transition-state theory on HSE06-D3(BJ)//r2SCAN+rVV10 predicts that the reaction Ru(chd)(CO)3 → C9H7O3Ru* + H* (by C-H scission; Ru(chd)(CO)3 = tricarbonyl(1,3-cyclohexadiene)ruthenium) on amorphous WO₃ with 4.1 OH/nm² (model of the native oxide on W) (at a gas pressure of 10 Pa, in a 1.46 nm² simulation cell) (remark: r2SCAN+rVV10 missed its lab check on sticking probabilities; a by-product's leaving isn't counted; a higher saddle may lie on the way; an unconfirmed saddle; an upper limit; one patch of a glass that a learned potential made; other bonds change too; the product can fall back, so it assumes a further step that takes 1 s; the product isn't quite the equation's; with estimated vibrations) has a log10 of the net turnover frequency in s⁻¹ at 150 °C, neglecting competing reactions of -22.0, a log10 of the net turnover frequency in s⁻¹ at 250 °C, neglecting competing reactions of -20.7, a log10 of the net turnover frequency in s⁻¹ at 350 °C, neglecting competing reactions of -19.7 and a log10 of the net turnover frequency in s⁻¹ at 450 °C, neglecting competing reactions of -19.1.
transition-state theory on HSE06-D3(BJ)//r2SCAN+rVV10 gives the reaction O-H* + Si(nPr)Cl3 → O-Si(nPr)Cl2* + HCl (Si(nPr)Cl3 = trichloro(propyl)silane) on amorphous HfO₂ film surface with an areal OH density of 6.7/nm² (at a gas pressure of 10 Pa, in a 1.19 nm² simulation cell) (remark: r2SCAN+rVV10 missed its lab check on sticking probabilities; a higher saddle may lie on the way; includes a rearrangement of the surface; one patch of a glass that a learned potential made; other bonds change too; the saddle may be that of another motion) a log10 of the net turnover frequency in s⁻¹ at 150 °C, neglecting competing reactions of 4.3, a log10 of the net turnover frequency in s⁻¹ at 250 °C, neglecting competing reactions of 4.0, a log10 of the net turnover frequency in s⁻¹ at 350 °C, neglecting competing reactions of 3.4 and a log10 of the net turnover frequency in s⁻¹ at 450 °C, neglecting competing reactions of 2.7.